First-principles data

* diamond cubic Si (Fd-3m), interstitial Ta, charge +2, spin 3/2, about Td symmetry, nucleus: Si with 4 Si at 2.34 to 2.44 Å and 1 Ta at 2.49 Å, 2.49 Å from the atom with the most spin, mean of 4 alike: r2SCAN on HSE06 geometries (remark: sensitive to the k-mesh) net spin on the atom (in its Voronoi cell) 0.067 electrons